SevenNet-0 (machine-learned potential) run on Cu4I3Cl [P-43m, cubic] finished: formation energy per atom = -0.3 eV per atom
PET-MAD-S 1.6 (machine-learned potential) run on Li4AlGa3Se8 [I-4m2, tetragonal] finished: formation energy per atom = -1.1 eV per atom
DFT (LDA) run on Sc3CoAg2 [Cmmm, orthorhombic] (remark: doubtful: it includes the strain energy of another functional's geometry) finished: formation energy per atom = -0.3 eV per atom
DFT (r2SCAN) run on Ta3NbW4 [Pmmm, orthorhombic] finished: formation energy per atom = -0.1 eV per atom
DFT (LDA) run on Re2S3Se [P-1, triclinic], ultrathin sheet, layer count 1 (remark: doubtful: it includes the strain energy of another functional's geometry) finished: formation energy per atom = -0.6 eV per atom
r²SCAN+D3(BJ) run on Nb2Cu3Al [P63/mmc] (remark: doubtful: it includes the strain energy of another functional's geometry) finished: formation energy per atom = -0.2 eV per atom
DFT (r2SCAN) run on Ba2Au [I4/mcm, tetragonal] finished: formation energy per atom = -0.5 eV per atom
hybrid DFT (HSE06) run on Sn4Bi2P [R-3m] (remark: doubtful: it includes the strain energy of another functional's geometry) finished: formation energy per atom = 0.1 eV per atom
r²SCAN-L run on BaAlSiF [P4/nmm, tetragonal] (remark: doubtful: it includes the strain energy of another functional's geometry) finished: formation energy per atom = -1.8 eV per atom
DFT (PBEsol) run on BaCuAgO2 [C2/c, monoclinic] finished: formation energy per atom = -1.3 eV per atom
r²SCAN+rVV10 run on TaNi4Ga [C2/m] finished: formation energy per atom = -0.3 eV per atom
MACE-MPA-0 (machine-learned potential) run on strontium metaniobate (SrNb2O6) [P-31m, trigonal] finished: formation energy per atom = -2.9 eV per atom
DFT (PBEsol) run on La5NiTe2 [Pbam, orthorhombic] finished: formation energy per atom = -0.9 eV per atom
DFT (PBEsol) run on CoAg2Ni6Cu6 [Fmm2] finished: formation energy per atom = 0.1 eV per atom
DFT (PBEsol) run on Sr8S2TeSe5 [Immm, orthorhombic] finished: formation energy per atom = -2.0 eV per atom
DFT (PBEsol) run on Fe3CoRh4As8 [Cm, monoclinic] finished: formation energy per atom = -0.4 eV per atom